First-principles data

Q: What does ωB97M-V/SMD//B3LYP-D4 give for the oxidation of the Ge–H bond in the Ge cluster model GeH(GeH3)F-H by peracetic acid in aqueous solution (3 further explicit waters, etchant at 1 mol/L, multistep oxidation) (remark: this method missed its lab check; B3LYP-D4 and ωB97M-V disagree, so the saddle may be misplaced; probably too high, as this functional overestimates saddles with a long O-O bond; ωB97M-V's barriers for Ge and SiGe are far above those from measured etch rates)?
A: The Gibbs energy of activation at 25 °C taken as the largest increase from the reactants or any preceding minimum is 133.4 kJ mol⁻¹, the log10 of the per-bond transition state theory rate in s⁻¹ at 25 °C in 1 M etchant is -10.6 and the Eyring log(k2/M⁻¹ s⁻¹) per bond at 25 °C and infinite dilution is -10.6.

Task: estimate the DFT-PBEsol result for α-PbO2-type TiO2 with 1 N for O and 1 F for O in 16 formula units (lowest arrangement found, stress-free) (remark: the same calculation in r2SCAN+rVV10 missed its lab check; these methods wrongly put other TiO2 phases below rutile; the α-PbO2-type cell's phonons weren't tested).
Answer: energy difference ΔE relative to the rutile structure -14.8 meV per formula unit

Q: What does optB88-vdW//r2SCAN+rVV10 give for the reaction O-[C4H12NSi]* + Hf(NEtMe)4 → O-Hf(NEtMe)3* + [C4H12NSi]NEtMe (Hf(NEtMe)4 = tetrakis(ethylmethylamido)hafnium) at a full inhibitor layer of bis(dimethylamino)dimethylsilane (bound by SiMe2(NMe2)2 + H* → SiC4H12N* + C2H7N; 1.7 per nm²), less one molecule per cell, on amorphous HfO2 with 6.7 OH per nm² (1.19 nm² cell) (remark: not checked against measurements; crowded by its periodic images; from a constrained structure, not a true saddle; one patch of a glass that a learned potential made)?
A: The ETS − EIS, with the adsorbed state as initial state (IS) is 1.47 eV.

Q: What does r2SCAN-D4//ωB97X-D3(BJ) give for an intermediate of the gas-phase ligand exchange Rh(acac)(cod) + AlH3 → RhH(cod) + AlH2(acac) (singlet, with both the old and the new bonds; acac: acetylacetonate, cod: 1,5-cyclooctadiene) (remark: not checked against measurements)?
A: The H(298 K) − ΣH(free reactants, 298 K) is -148.8 kJ mol⁻¹.